Calculated properties

We ran ωB97M-V//ωB97X-D3(BJ) on the SnH(NH₂)₂⁺ + NH₂ + 2e⁻ channel in electron ionization of gas-phase SnH(NH₂)₃ (remark: not checked against measurements) and found that its thermodynamic threshold energy at 0 K is 9.77 eV.
We ran B2GP-PLYP-D3(BJ)//ωB97X-D3(BJ) on the gas-phase dissociative ionization e⁻ + GeMe2Br2 → GeMeBr2⁺ + CH3 + 2 e⁻ (remark: not checked against measurements) and found that its thermodynamic threshold energy at 0 K is 10.70 eV.